triclinic manganese platinum oxide (MnPtO4) (P-1, No. 2) / PBE0 / computed bandgap energy: 2.88 eV
orthorhombic molybdenum tungsten nitride (MoW2N6) (C222, No. 21), 0.5 GPa / DFT (PBEsol) / computed bandgap energy: 0.67 eV
monoclinic N2S3O (Cc, No. 9), 8 GPa / DD-r2SCANH / computed bandgap energy: 3.14 eV
monoclinic MgCu2SnTe3Se (Cm, No. 8) / HSE06 hybrid DFT / computed bandgap energy: 0.93 eV
tetragonal Al2AsSb (P-4m2, No. 115), +1.2% isotropic strain within the (001) plane / WC / computed bandgap energy: 0.69 eV
tetragonal copper indium aluminum sulfide (Cu2InAlS4) (I-42m, No. 121), with the lattice vectors of Cu2GaAlS4 / DFT (PBEsol) / computed bandgap energy: 0.80 eV
orthorhombic ZrNbO4F (P222_1, No. 17) / TM / computed bandgap energy: 3.16 eV
monoclinic Ag10InSn intermetallic (C2/m, No. 12), -1.5% isotropic strain within the (001) plane / r2SCAN meta-GGA / computed bandgap energy: 0.00 eV
TiSn2 (I4/mcm) / r2SCAN meta-GGA / computed bandgap energy: 0.00 eV
cubic Ru7Pd intermetallic (Im-3m, No. 229), with the lattice vectors of Fe7Pd / HSEsol / computed bandgap energy: 0.00 eV
triclinic strontium scandium fluoride (SrScF5) (P-1, No. 2), with the lattice vectors of SrAuF5 / evGW0@PBEsol / computed bandgap energy: 9.20 eV
cubic HfAuLi2 intermetallic (F-43m, No. 216) / DFT-LDA / computed bandgap energy: 0.00 eV
tetragonal Zn2OS (I-42d, No. 122), -3.6% equibiaxial strain in (100), other strain components zero / r2SCAN meta-GGA / computed bandgap energy: 1.95 eV; vs measured: ZnO0.5S0.5 (alloy): band gap = 2.6 eV (film)
LuAlBr6 (C2) / r2SCAN0 / computed bandgap energy: 5.79 eV
Cd4Hg3S6Se (R3m), at 2 GPa / GAM (remark: doubtful: the gap is so narrow that the bands may be crossed or inverted) / computed bandgap energy: 0.03 eV
KSe (P-6m2), on the lattice of RbSe / SCAN / computed bandgap energy: 0.99 eV
orthorhombic Cu2SiS2Se (Imm2, No. 44) / r2SCAN+D3(BJ) / computed bandgap energy: 0.50 eV
cubic strontium zirconium oxide (Sr6ZrO8) (Fm-3m, No. 225), uniaxial strain ∥ [111]: +4.5%, transverse dimensions constant / HSE06 hybrid DFT / computed bandgap energy: 4.96 eV
monoclinic hafnium zirconium tantalum nitride (HfZrTaN3) (C2/c, No. 15) / LDA (VWN) / computed bandgap energy: 0.00 eV
trigonal CdZn5S4Se2 (P3m1, No. 156) / HSE12+SOC / computed bandgap energy: 2.71 eV
cubic titanium platinum silicide (TiPtSi) (F-43m, No. 216) / DSH / computed bandgap energy: 1.51 eV
NiAs-type BaO (P63/mmc), -1.2% uniaxial strain along [1-100] / SG4 / computed bandgap energy: 2.42 eV; vs measured: unstrained BaO (rocksalt, Fm-3m): band gap = 4.0 eV
Pb2CaSbBr2Cl (P4/mmm) / DFT (PBEsol) / computed bandgap energy: 0.00 eV
tetragonal hafnium copper silicide (HfCuSi2) (P4/nmm, No. 129), -2.4% isotropic strain within the (001) plane / HSE06 hybrid DFT / computed bandgap energy: 0.00 eV